crystal & symmetry & case & functional & remark & result \\
\hline
Sr3In & P4/mmm & - & HSE06 & - & density of states within about 0.2 eV of the Fermi energy 0.787 states/eV per atom; Fermi-surface average of v_F 4.051 10⁵ m/s \\
Ni2Si (dinickel silicide) & Fm-3m & - & LDA & - & density of states within about 0.2 eV of the Fermi energy 0.661 states/eV per atom; Fermi-surface average of v_F 4.439 10⁵ m/s \\
TaPtNi2 & I4/mmm & - & LDA & - & density of states within about 0.2 eV of the Fermi energy 0.411 states/eV per atom; Fermi-surface average of v_F 4.320 10⁵ m/s \\
Pd2In3 & P-3m1 & -2.4% biaxial strain in the (0001) plane & r2SCAN & - & density of states within about 0.2 eV of the Fermi energy 0.255 states/eV per atom \\
MnPtNi4 & Cmmm & +1.5% [100] uniaxial strain & r2SCAN & - & density of states within about 0.2 eV of the Fermi energy 0.722 states/eV per atom; spin polarisation near the Fermi level -50.14 %; largest on-site spin moment 3.817 μ_B; energy relative to the unstrained structure 1.343 meV atom⁻¹; applied uniaxial stress (σ > 0 for tension) 2.455 GPa \\
BaZnGa2Ge & I-4m2 & - & r²SCAN+rVV10 & - & density of states within about 0.2 eV of the Fermi energy 0.305 states/eV per atom; isotropically averaged Drude plasma energy 4.053 eV; in-plane Drude plasma frequency 4.555 eV; intraband plasma frequency ω_p (E ∥ c) 2.787 eV; direction-averaged resistivity scaling figure of merit (ρ_0λ) 20.95 10⁻¹⁶ Ω m²; ab-plane ρ × λ 16.98 10⁻¹⁶ Ω m² \\
AgCuAl6 & Cmmm & - & r2SCAN & - & density of states within about 0.2 eV of the Fermi energy 0.285 states/eV per atom \\
AuAg4 & I4/m & under 10 GPa & PBEsol & - & density of states within about 0.2 eV of the Fermi energy 0.254 states/eV per atom \\
FeGaGe & F-43m & - & r2SCAN & - & density of states within about 0.2 eV of the Fermi energy 0.843 states/eV per atom; Fermi-surface average of v_F 4.250 10⁵ m/s \\
P & P2/m & +1% uniaxial strain along [010] & LDA (VWN) & - & density of states within about 0.2 eV of the Fermi energy 0.042 states/eV per atom \\
Zr2SSeTe2 & P3m1 & on the lattice of Mo2SSeTe2 & rVV10 & - & density of states within about 0.2 eV of the Fermi energy 0.896 states/eV per atom \\
Cd4SnSe3Te2 & R3m & - & PBEsol & - & density of states within about 0.2 eV of the Fermi energy 0.195 states/eV per atom \\
Ba2NiLi & R3m & - & MVS & - & density of states within about 0.2 eV of the Fermi energy 1.012 states/eV per atom; Fermi-surface average of v_F 2.618 10⁵ m/s \\
Mg2La2Pd & I4/mmm & +1.5% (001) biaxial strain & r²SCAN+SOC & doubtful & density of states within about 0.2 eV of the Fermi energy 0.737 states/eV per atom \\
BaRh2GeAs & I4mm & -1.5% (001) biaxial strain & HISS+SOC & - & density of states within about 0.2 eV of the Fermi energy 0.296 states/eV per atom; energy relative to the unstrained structure 5.326 meV atom⁻¹; average of the two in-plane principal stresses (tension taken as positive) -2.849 GPa \\
Ba3MgN & Pm-3m & - & HSE12+SOC & - & density of states within about 0.2 eV of the Fermi energy 0.676 states/eV per atom \\